Computed values

At the LAK on r2SCAN geometries level, an O atom (bonded to 1 In, 1 Ga and 1 Zn; 3.45 Å from the defect) at an O vacancy (charge +2; the missing O was bonded to 1 Ga and 2 Zn; nearest metals Zn at 2.6 Å, Zn at 2.8 Å, Zn at 2.9 Å, Ga at 2.9 Å and Ga at 3.5 Å) in InGaZnO4 in the amorphous phase (remark: such values missed their lab check; a learned potential made the glass) shows a nuclear quadrupole coupling constant C_Q of ¹⁷O of 4.09 MHz.